Simulation summary

Formula  Symmetry  Method  Result
MgPtBi  F-43m  DFT (r2SCAN)  volumetric mass density 10.53 g/cm^3; atomisation energy per atom 3.83 eV atom⁻¹; D(E_F) 0.37 per eV per atom
brannerite-type MgV2O6  C2/m  DFT (r2SCAN)  volumetric mass density 3.65 g/cm^3; decomposition energy (negative if stable) 13 meV per atom; atomisation energy per atom 5.78 eV atom⁻¹
Ni7(PO4)6  P-1  r2SCAN+U+rVV10  volumetric mass density 4.19 g/cm^3; decomposition energy (negative if stable) 88 meV per atom; D(E_F) 0.24 per eV per atom
YCoAl2  Cmcm  DFT (r2SCAN)  volumetric mass density 4.75 g/cm^3; decomposition energy (negative if stable) 15 meV per atom; atomisation energy per atom 4.50 eV atom⁻¹; D(E_F) 0.74 per eV per atom
Fe(C4H8O2)Cl2·2H2O  P2_1/c  r2SCAN+rVV10  volumetric mass density 1.90 g/cm^3; decomposition energy (negative if stable) 125 meV per atom; atomisation energy per atom 4.03 eV atom⁻¹
MgAl2Se2S2  R-3m  DFT (r2SCAN)  volumetric mass density 3.16 g/cm^3; atomisation energy per atom 4.04 eV atom⁻¹
AcP  P63/mmc  r2SCAN+rVV10  volumetric mass density 5.73 g/cm^3; decomposition energy (negative if stable) 261 meV per atom; atomisation energy per atom 5.18 eV atom⁻¹
Sr2FeAl3O8  P2_1  DFT (r2SCAN)  volumetric mass density 3.72 g/cm^3; decomposition energy (negative if stable) 30 meV per atom; atomisation energy per atom 5.99 eV atom⁻¹
CaPb  P4/mmm  r2SCAN+rVV10  volumetric mass density 7.11 g/cm^3; decomposition energy (negative if stable) -49 meV per atom; atomisation energy per atom 3.32 eV atom⁻¹; D(E_F) 0.32 per eV per atom
cubic tripotassium hexafluoroaluminate  -  DFT (r2SCAN)  volumetric mass density 2.75 g/cm^3; decomposition energy (negative if stable) 18 meV per atom; atomisation energy per atom 4.56 eV atom⁻¹
Ba2La2Co4O11  Pmmm  r2SCAN+U  volumetric mass density 6.61 g/cm^3; decomposition energy (negative if stable) 18 meV per atom; D(E_F) 0.11 per eV per atom
Fe13Ga3  Pm-3m  DFT (r2SCAN)  volumetric mass density 8.06 g/cm^3; decomposition energy (negative if stable) 23 meV per atom; atomisation energy per atom 4.40 eV atom⁻¹; D(E_F) 0.63 per eV per atom
LaB2C  R-3m  DFT (r2SCAN)  volumetric mass density 5.52 g/cm^3; decomposition energy (negative if stable) 22 meV per atom; atomisation energy per atom 6.50 eV atom⁻¹; D(E_F) 0.30 per eV per atom
MgCd2Se3  Imm2  DFT (r2SCAN)  volumetric mass density 4.81 g/cm^3; decomposition energy (negative if stable) 3 meV per atom; atomisation energy per atom 2.90 eV atom⁻¹
ErTiSi  P4/nmm  DFT (r2SCAN)  volumetric mass density 6.70 g/cm^3; decomposition energy (negative if stable) -34 meV per atom; D(E_F) 0.41 per eV per atom
Ce2Rh4Pt2B  I4/mmm  DFT (r2SCAN)  volumetric mass density 12.73 g/cm^3; decomposition energy (negative if stable) -35 meV per atom; atomisation energy per atom 6.16 eV atom⁻¹; D(E_F) 0.51 per eV per atom